Computed values

crystal & case & functional & remark & result \\
\hline
polar Pca2₁ phase of ZrO₂ with 3.12 cat.% Y and F on 1.56% of anion sites & zero stress, single Zr₃₁YO₆₃F SQS, lowest-energy unconstrained switching path found, 32 f.u. reversed & PBEsol & not checked against measurements; its saddle is one of uniform reversal & switching barrier 39.5 meV per formula unit \\
HfO₂ (polar orthorhombic Pca2₁) doped with Sr on 3.12% of the cation sublattice and charge-balanced by vacancies on 1.56% of O sites & σ = 0, Hf₃₁SrO₆₃ SQS (one configuration), homogeneous P reversal through P4_2/nmc & HSE06 on r2SCAN+rVV10 geometries & not checked against measurements & switching barrier 68.6 meV per formula unit \\
wurtzite ZnO with 16.7% Mg on the cation sublattice & (0001) film, -1% biaxial strain, one Zn₄₀Mg₈O₄₈ SQS, lowest-barrier unconstrained switching path found, 48 f.u. & PBEsol & not checked against measurements & switching barrier 59.6 meV per formula unit \\
ZrO₂ (polar orthorhombic Pca2₁) doped with Sr on 3.12% of the cation sublattice and charge-balanced by vacancies on 1.56% of O sites & (111) film, +2% biaxial strain, Zr₃₁SrO₆₃ SQS cell, homogeneous polarization switching with polar and spacer layers interchanged & PBEsol & not checked against measurements & switching barrier 29.6 meV per formula unit; energy of the reversed state relative to the start, with the dopants left in place 12.0 meV per formula unit; spontaneous polarization (half the charge switched along c) 44.7 μC/cm² \\
wurtzite AlN with Mg on 25% of the cation sites and Ta on 12.5% of the cation sites & stress-free, one quasi-random Al30Mg12Ta6N48 cell, uniform polarization reversal through the layered hexagonal structure & HSE06 on r2SCAN+rVV10 geometries & not checked against measurements & switching barrier 70.7 meV per formula unit \\
polar Pca2₁ phase of HfO₂ with 6.25 cat.% La and F on 3.12% of anion sites & fully relaxed, one Hf₃₀La₂O₆₂F₂ SQS, uniform shift-across (SA) switching path through Pbcm, O passing through the cation planes & PBEsol & not checked against measurements & switching barrier 165.6 meV per formula unit; energy of the reversed state relative to the start, with the dopants left in place 6.2 meV per formula unit; spontaneous polarization (half the charge switched along c) 67.4 μC/cm² \\
HfO₂ (polar orthorhombic Pca2₁) doped with Ca on 6.25% of the cation sublattice and charge-balanced by vacancies on 3.12% of O sites & fully relaxed, one Hf₃₀Ca₂O₆₂ SQS, uniform shift-across (SA) switching path through Pbcm, O passing through the cation planes & LDA & not checked against measurements & switching barrier 153.7 meV per formula unit; energy of the reversed state relative to the start, with the dopants left in place 0.0 meV per formula unit; spontaneous polarization (half the charge switched along c) 64.4 μC/cm² \\
wurtzite AlN with 16.7% Lu on the cation sublattice & biaxially strained (+2%) (0001) film, single Al₄₀Lu₈N₄₈ SQS, coherent polarization reversal through the layered hexagonal phase & HSE06 on r2SCAN+rVV10 geometries & not checked against measurements & switching barrier 258.6 meV per formula unit \\
polar orthorhombic (Pca21) Hf0.5Zr0.5O2 with Ce on 9.38% of the cation sites & stress-free, one quasi-random Zr15Hf14Ce3O64 cell, uniform polarization reversal through the tetragonal structure & r2SCAN+rVV10 & not checked against measurements & switching barrier 43.0 meV per formula unit; energy of the reversed state relative to the start, with the dopants left in place 2.9 meV per formula unit; spontaneous polarization (half the charge switched along c) 50.0 μC/cm² \\
wurtzite GaN with 16.7% Sc on the cation sublattice & (0001) film, -3% biaxial strain, one Ga₄₀Sc₈N₄₈ SQS, lowest-barrier unconstrained switching path found, 48 f.u. & PBEsol & not checked against measurements & switching barrier 108.2 meV per formula unit \\
polar orthorhombic (space group No. 29) ZrO₂ with Y on 6.25% of cation sites, compensating V_O on 1.56% and uncompensated V_O on 3.12% of O sites & fully relaxed, one Zr₃₀Y₂O₆₁ SQS, uniform shift-across (SA) switching path through Pbcm, O passing through the cation planes & LDA & not checked against measurements & switching barrier 116.1 meV per formula unit; energy of the reversed state relative to the start, with the dopants left in place 19.0 meV per formula unit; spontaneous polarization (half the charge switched along c) 66.9 μC/cm² \\
polar Pca2₁ phase of ZrO₂ with 6.25 cat.% Sc and F on 3.12% of anion sites & zero stress, single Zr₃₀Sc₂O₆₂F₂ SQS, lowest-energy unconstrained switching path found, 32 f.u. reversed & r2SCAN+rVV10 & not checked against measurements & switching barrier 44.5 meV per formula unit \\
wurtzite GaN with 8.33% B on the cation sublattice & (0001) film, +1% biaxial strain, one Ga₄₄B₄N₄₈ SQS, lowest-barrier unconstrained switching path found, 48 f.u. & HSE06 on r2SCAN+rVV10 geometries & not checked against measurements & switching barrier 105.2 meV per formula unit \\
polar orthorhombic ZrO₂ containing Sn on 6.25% of cation sites and uncompensated V_O on 3.12% of O sites & zero stress, single Zr₃₀Sn₂O₆₂ SQS cell, homogeneous polarization switching with polar and spacer layers interchanged & HSE06 on r2SCAN+rVV10 geometries & not checked against measurements & switching barrier 51.4 meV per formula unit \\
layered Y-doped Pca2₁ HfO₂, Y on 6.25% of cation sites filling adjacent cation planes ⊥ b in turn, with compensating vacancies on 1.56% of O sites & stress-free Hf₃₀Y₂O₆₃ supercell, uniform polarization switching with interchange of the polar and nonpolar layers & r2SCAN & not checked against measurements; another path to the same state is lower & switching barrier 73.9 meV per formula unit \\
polar orthorhombic HfO₂ (space group Pca2₁) & (001) film, biaxial strain ε = -1%, uniform switching, spacer layer becoming polar and polar layer becoming spacer & r2SCAN+rVV10 & not checked against measurements & switching barrier 89.5 meV per formula unit; spontaneous polarization (half the charge switched along c) 57.2 μC/cm² \\